BaCaTi2O6 (R3) by DFT (r2SCAN) -> V/N 12.3 Å^3/atom
CsKLaTaO5 (P4/nmm) by DFT (r2SCAN) -> V/N 17.8 Å^3/atom
Cs3RbBr4 (R-3m) by HSEsol -> V/N 37.4 Å^3/atom
GaCdBO4 (I-4) by DFT (r2SCAN) -> ΔH_f -1.93 eV atom⁻¹
Ga2Ru3W (P-3m1) by DFT (r2SCAN) -> ΔH_f -0.31 eV atom⁻¹
FeNiSiO4 (Imma) by DFT (r2SCAN) -> ΔH_f -1.98 eV atom⁻¹
MoVO3 (R-3) by r²SCAN+U -> ΔH_f -2.22 eV atom⁻¹
Mo2MgBaO8 (C2/c) by hybrid DFT (HSE06) -> ΔH_f -2.45 eV atom⁻¹
UTh2Sb2As3 (P4/nmm) by DFT (r2SCAN) -> largest local moment 2.35 Bohr magnetons, magnitude of the spin polarisation P at the Fermi energy 50 %
FeNaBO3 (P6_3/m) by r²SCAN+U -> calculated density 3.25 g cm⁻³, formation energy ΔE_cp relative to the most competing phases 21 meV/atom
NaH2AsO4 (P2_1/c) by r²SCAN+rVV10 -> compression modulus 106 GPa
Ni2MgLi2O5 (Cm) by DFT (r2SCAN) -> calculated density 4.63 g cm⁻³, cohesive energy 4.65 eV atom⁻¹, density of states at the Fermi level 0.183 per eV per atom